## Nb₂Ti₄C₃P₃ in C2/c, #15
r2SCAN results
nearest neighbours (Ti–C): 2.16 Å
nearest neighbours (Nb–C): 2.19 Å
nearest neighbours (Ti–P): 2.50 Å

## BaRuO3 in P3m1
r2SCAN results
electron mass (in the ab plane): 4.7 m_e
electron mass (along c): 1.2 m_e

## Rh₅Ca₂GeSi₂ in P4/mbm, #127
r2SCAN results
interband ε2 (0.5 eV): 32
interband ε2 (0.75 eV): 24
interband ε2 (1 eV): 37
interband ε2 (1.25 eV): 25
interband ε2 (1.5 eV): 25
interband ε2 (2 eV): 19

## Ga₅Au₃Sr in Cmcm, #63
r2SCAN results
reflectance (450 nm): 66 %
reflectance (550 nm): 65 %
reflectance (633 nm): 67 %
reflectance (650 nm): 67 %

## AgK₂Cs₃Sb₂ in R3̄m, #166
r²SCAN+SOC results
valence spin splitting: 0.00 meV
valence spin splitting coefficient α: 0.00 eV Å
conduction spin splitting: 0.00 meV
conduction spin splitting coefficient α: 0.00 eV Å

## Sc6CSb2 in Fm-3m
r2SCAN results
remark: metallic, and in good metals electrons carry most of the heat
bulk over shear modulus: 1.92
longitudinal sound speed: 5.42 km/s
transverse sound speed: 3.01 km/s
mean sound speed: 3.35 km/s
Debye temperature: 365 K
minimum lattice thermal conductivity: 0.85 W/(m K)

## Tc₃CrLi₂O₈ in R3m, #160
r²SCAN+U results
electron density of states mass: 5.8 m_e
effective density of conduction states at 300 K: 3.5e+20 per cm³
distance to the next conduction band of its spin: 0.00 eV
distance to the conduction bottom of the other spin: 0.40 eV
hole mass: 1.1 m_e
hole density of states mass: 0.70 m_e

## In₅RhHo in P4/mmm, #123
r2SCAN results
reflectance (450 nm): 60 %
reflectance (550 nm): 58 %
reflectance (633 nm): 59 %
reflectance (650 nm): 59 %

## Al₃NiSc₃Ge₂ in P6̄2m, #189
r2SCAN results
field gradient Vzz (Ge): -7.31 ×10²¹ V/m²
field gradient's asymmetry (Ge): 0.00
quadrupole coupling size (Ge): 34.6 MHz
highest NQR line (Ge): 5.77 MHz

## Cu₉BaSi₄ in I4/mcm, #140
r2SCAN results
interband ε2 (3 eV): 14
interband ε2 (5 eV): 6.6

## InPd₃Sb₂ in Cmcm, #63
r2SCAN results
resistivity times mean free path along worst axis: 19.6 ×10⁻¹⁶ Ω m²

## Cu₂DySi₂ in I4/mmm, #139
r2SCAN results
field gradient Vzz (Cu): -1.36 ×10²¹ V/m²
field gradient's asymmetry (Cu): 0.00
quadrupole coupling size (Cu): 7.22 MHz
highest NQR line (Cu): 3.61 MHz
field gradient Vzz (Si): 1.14 ×10²¹ V/m²
field gradient's asymmetry (Si): 0.00